DFT results

When hexagonal BaBrI (P-62m, No. 189) is calculated with HSE06, the mean electron effective mass is 0.56 m_e.